Q: What does PBEsol give for a neutral vacant chromium site in Cr4ZnGaS8 (I-4m2) (28-atom supercell)?
A: The density of states within about 0.4 eV of the Fermi level is 0.191 states/eV per atom, the spin polarisation near the Fermi level is 68.86 %, the net spin moment of the cell is 19.64 μB and the largest spin moment on one atom is 2.716 μB.

Q: What does PBEsol give for a neutral vacant palladium site in MgPd4Zn2Ga (P4/mmm) (32-atom supercell)?
A: The density of states within about 0.4 eV of the Fermi level is 0.319 states/eV per atom.

Q: What does SG4 give for a germanium substitutional on indium in Au8Ag3In2 (Cmmm) (1 of 4 replaced)?
A: The density of states within about 0.4 eV of the Fermi level is 0.308 states/eV per atom.

Task: estimate the SOGGA result for MgPt5P (P4/mmm).
Answer: density of states within about 0.4 eV of the Fermi level 0.411 states/eV per atom

Task: estimate the HISS result for a neutral vacant aluminum site (site 2 of 5) in Ni2CuAl5 (R3m) (32-atom supercell).
Answer: density of states within about 0.4 eV of the Fermi level 0.312 states/eV per atom

Task: estimate the r2SCAN result for a neutral vacant cobalt site in RuIr3Co3 (P63/m) (28-atom supercell).
Answer: density of states within about 0.4 eV of the Fermi level 1.086 states/eV per atom, spin polarisation near the Fermi level 1.24 %, net spin moment of the cell 26.81 μB and largest spin moment on one atom 2.012 μB

Q: What does r²SCAN+rVV10 give for a lithium substitutional on nickel (next to 4 Fe, 6 Ni and 2 Pd) in Fe2Pt2PdNi3 (P4mm) (1 of 12 replaced)?
A: The density of states within about 0.4 eV of the Fermi level is 0.628 states/eV per atom, the spin polarisation near the Fermi level is -50.62 %, the net spin moment of the cell is 38.72 μB and the largest spin moment on one atom is 3.450 μB.

Q: What does HSE06 give for MgZrZnSn (P-1)?
A: The density of states within about 0.4 eV of the Fermi level is 0.294 states/eV per atom.

Task: estimate the OFR2 result for Ti2CrCN2 (I4mm) (remark: not the ground state).
Answer: density of states within about 0.4 eV of the Fermi level 0.270 states/eV per atom, spin polarisation near the Fermi level -21.65 % and largest spin moment on one atom 2.448 μB

Q: What does LDA+U give for a zinc substitutional on indium in La6In2CO (Fm-3m) (1 of 8 replaced)?
A: The density of states within about 0.4 eV of the Fermi level is 0.673 states/eV per atom.

Task: estimate the TM result for Hf3Sb (I-4).
Answer: density of states within about 0.4 eV of the Fermi level 0.686 states/eV per atom

Task: estimate the r2SCAN result for Zr substituting for Ti (13-fold site) in Ti4MnCu (P4/mmm) (1 in 16).
Answer: density of states within about 0.4 eV of the Fermi level 1.229 states/eV per atom

Q: What does r2SCAN give for a molybdenum substitutional on tungsten (site 4 of 5) in V2W5C2N5 (P3m1) (20% Mo-doped)?
A: The density of states within about 0.4 eV of the Fermi level is 0.324 states/eV per atom.

Q: What does optB88-vdW give for Hf substituting for Y (next to 8 Mg and 6 Y) in SrMg5Y4 (P4/mmm) (1 in 16)?
A: The density of states within about 0.4 eV of the Fermi level is 0.974 states/eV per atom.

Q: What does PBEsol give for BaMg3Ga2 (P-1)?
A: The density of states within about 0.4 eV of the Fermi level is 0.482 states/eV per atom.

Q: What does r2SCAN give for C substituting for B in NiB (Cmcm) (8.33% C)?
A: The density of states within about 0.4 eV of the Fermi level is 0.334 states/eV per atom.

Task: estimate the BEEF-vdW result for a silicon substitutional on arsenic in Sb4AsTe7 (P-3m1) (1 of 4 replaced).
Answer: density of states within about 0.4 eV of the Fermi level 0.334 states/eV per atom

Task: estimate the r²SCAN+SOC result for a neutral vacant titanium site (site 2 of 3) in HfTi5N4 (P-1) (30-atom supercell).
Answer: density of states within about 0.4 eV of the Fermi level 0.525 states/eV per atom

Q: What does HSE06 give for a neutral vacant platinum site (next to 4 Cu and 8 Pt) in Pt6CuIn (P4/mmm) (32-atom supercell) (remark: doubtful: the average over energy may be far from the value at the Fermi level itself, and can even change the other way)?
A: The density of states within about 0.4 eV of the Fermi level is 0.585 states/eV per atom.

Task: estimate the r²SCAN-L result for Sn substituting for Bi in AuInBi (C2/m) (1 in 8).
Answer: density of states within about 0.4 eV of the Fermi level 0.387 states/eV per atom

Task: estimate the HSE06 result for an arsenic substitutional on silicon in Mn2AlSi (P4/mmm) (1 of 8 replaced).
Answer: density of states within about 0.4 eV of the Fermi level 0.407 states/eV per atom, spin polarisation near the Fermi level -43.48 %, net spin moment of the cell 45.03 μB and largest spin moment on one atom 3.035 μB

Task: estimate the WC result for TiIrPt2 (P4/mmm).
Answer: density of states within about 0.4 eV of the Fermi level 0.515 states/eV per atom

Q: What does HISS+SOC give for the neutral carbon self-interstitial in Nb2WCrC2 (P4mm) (24-atom supercell)?
A: The density of states within about 0.4 eV of the Fermi level is 0.361 states/eV per atom.

Q: What does PBEsol give for a neutral carbon antisite on the germanium site in Cr3GeC (Cmcm) (30-atom supercell)?
A: The density of states within about 0.4 eV of the Fermi level is 0.964 states/eV per atom, the spin polarisation near the Fermi level is 6.83 %, the net spin moment of the cell is 4.26 μB and the largest spin moment on one atom is 1.128 μB.

Q: What does HSE12s give for a neutral indium antisite on the iridium site (4-fold site) in SrIr2In2 (P4/nmm) (30-atom supercell)?
A: The density of states within about 0.4 eV of the Fermi level is 0.373 states/eV per atom.

Q: What does SCAN+rVV10 give for a neutral Rh vacancy in Y3Rh2AuIn3 (P31m) (27-atom cell)?
A: The density of states within about 0.4 eV of the Fermi level is 0.614 states/eV per atom.

Task: estimate the PBEsol result for Re substituting for Y in AlB2-type YB2 (P6/mmm) (1 in 18).
Answer: density of states within about 0.4 eV of the Fermi level 0.304 states/eV per atom

Q: What does r²SCAN+SOC give for a gold substitutional on rhodium (next to 2 Al and 10 Rh) in Rh7Al (Fm-3m) (1 of 28 replaced)?
A: The density of states within about 0.4 eV of the Fermi level is 0.950 states/eV per atom.

Q: What does r2SCAN give for SnHgMg2S3Te (Imm2)?
A: The density of states within about 0.4 eV of the Fermi level is 0.136 states/eV per atom.

Q: What does PBEsol give for Ba3Ca (C2/m)?
A: The density of states within about 0.4 eV of the Fermi level is 1.749 states/eV per atom.

Task: estimate the r2SCAN result for CaPd6In6 (Immm).
Answer: density of states within about 0.4 eV of the Fermi level 0.484 states/eV per atom

Q: What does PBEsol give for Ti2TaW3N6 (Pmm2)?
A: The density of states within about 0.4 eV of the Fermi level is 0.214 states/eV per atom.